Simulation summary

N diffusion along the Σ3 (111)[1-10] symmetric tilt grain boundary in fcc Rh / RPBE (remark: the same calculation in r2SCAN missed its lab check) / segregation energy from its most stable site in bulk Rh (negative if bound) 0.00 eV